Calculations on Ba4Ga6O12S [I-43m] with r2SCAN yield a threshold energy for strong absorption (10 per micrometer) of 4.554 eV, a reflectivity R(λ = 589 nm) of 8.416 %, a real refractive index (589 nm) of 1.817, an extinction coefficient κ (λ = 589 nm) of 0.000, a real refractive index (193 nm) of 1.885 and an extinction coefficient κ (λ = 193 nm) of 0.482.

With B1WC, we obtain for Cs2Cu2ZrTe4 [C222] a threshold energy for strong absorption (10 per micrometer) of 2.626 eV, a reflectivity R(λ = 589 nm) of 23.95 %, a real refractive index (589 nm) of 2.917, an extinction coefficient κ (λ = 589 nm) of 0.023, a real refractive index (193 nm) of 1.899 and an extinction coefficient κ (λ = 193 nm) of 1.484.

With PBEsol, we obtain for ordered Cd0.75Zn0.25S0.75Se0.25 [Amm2] a threshold energy for strong absorption (10 per micrometer) of 2.683 eV, a reflectivity R(λ = 589 nm) of 22.80 %, a real refractive index (589 nm) of 2.798, a real refractive index (193 nm) of 1.999 and an extinction coefficient κ (λ = 193 nm) of 1.700.

With HSE06, we obtain for La2ScAlO6 [I4/m] a threshold energy for strong absorption (10 per micrometer) of 6.638 eV, a reflectivity R(λ = 589 nm) of 11.72 %, a real refractive index (589 nm) of 2.041, an extinction coefficient κ (λ = 589 nm) of 0.000, a real refractive index (193 nm) of 2.679 and an extinction coefficient κ (λ = 193 nm) of 0.090.

With DD-PBE0, we obtain for ordered Cs0.25Rb0.25K0.5SrBi [I4mm] a threshold energy for strong absorption (10 per micrometer) of 2.159 eV, a reflectivity R(λ = 589 nm) of 28.30 %, a real refractive index (589 nm) of 3.213, an extinction coefficient κ (λ = 589 nm) of 0.418, a real refractive index (193 nm) of 1.083 and an extinction coefficient κ (λ = 193 nm) of 1.078.

Calculations on Sr2HfPtO6 [Fm-3m] (under an applied pressure of 10 GPa) with DD-RSH-CAM yield a threshold energy for strong absorption (10 per micrometer) of 6.536 eV, a reflectivity R(λ = 589 nm) of 11.51 %, a real refractive index (589 nm) of 2.027, an extinction coefficient κ (λ = 589 nm) of 0.000, a real refractive index (193 nm) of 2.501 and an extinction coefficient κ (λ = 193 nm) of 0.115.

With PBEsol, we obtain for In2PbZrO6 [R3] (at the lattice parameters of Sc2PbZrO6) a threshold energy for strong absorption (10 per micrometer) of 3.028 eV, a reflectivity R(λ = 589 nm) of 18.95 %, a real refractive index (589 nm) of 2.542, an extinction coefficient κ (λ = 589 nm) of 0.000, a real refractive index (193 nm) of 2.033 and an extinction coefficient κ (λ = 193 nm) of 1.602.

Calculations on ordered Zn0.5Hg0.5Se0.75S0.25 [Pm] with Hartree-Fock yield a threshold energy for strong absorption (10 per micrometer) of 7.558 eV, a reflectivity R(λ = 589 nm) of 11.05 %, a real refractive index (589 nm) of 1.996, an extinction coefficient κ (λ = 589 nm) of 0.000, a real refractive index (193 nm) of 2.304 and an extinction coefficient κ (λ = 193 nm) of 0.000.

Calculations on Kr [R-3m] with HSE06+D3 yield a threshold energy for strong absorption (10 per micrometer) of 9.230 eV, a reflectivity R(λ = 589 nm) of 2.226 %, a real refractive index (589 nm) of 1.351, an extinction coefficient κ (λ = 589 nm) of 0.000, a real refractive index (193 nm) of 1.428 and an extinction coefficient κ (λ = 193 nm) of 0.000. In experiments on Kr (solid, Fm-3m), the refractive index is 1.346 (at 546.1 nm, solid at the triple point).

With TASK, we obtain for ordered Mg0.25Cd0.75Se0.5Te0.5 [Cmm2] a threshold energy for strong absorption (10 per micrometer) of 3.538 eV, a reflectivity R(λ = 589 nm) of 17.12 %, a real refractive index (589 nm) of 2.411, a real refractive index (193 nm) of 2.088 and an extinction coefficient κ (λ = 193 nm) of 1.485.

With DD-r²SCANH, we obtain for 2H-AgAlO2 a threshold energy for strong absorption (10 per micrometer) of 4.860 eV, a reflectivity R(λ = 589 nm) of 13.38 %, a real refractive index (589 nm) of 2.153, an extinction coefficient κ (λ = 589 nm) of 0.000, a real refractive index (193 nm) of 2.073 and an extinction coefficient κ (λ = 193 nm) of 2.089.

Calculations on Ba3ZnSe4 [R-3c] (-0.8% strain applied along the [0001] axis) with HSE06 yield a threshold energy for strong absorption (10 per micrometer) of 3.524 eV, a reflectivity R(λ = 589 nm) of 16.50 %, a real refractive index (589 nm) of 2.368, an extinction coefficient κ (λ = 589 nm) of 0.000, a real refractive index (193 nm) of 2.425 and an extinction coefficient κ (λ = 193 nm) of 1.838.